{"formula": "pristine α-Al2O3(0001)", "case": "band of the torsion of CH3 bonded to Si (the lower in wavenumber of 2 such; one mode per cell) at the reacting site after the step SiMe3Cl → SiMe3* + Cl*, computational cell 1.4 nm² in area", "xc": "PBEsol", "remark": "not checked against measurements; other bonds also changed, which the equation doesn't show; the product may have lower forms; rough, from few k-points", "in-plane infrared intensity I_x + I_y per cell [km/mol]": 11}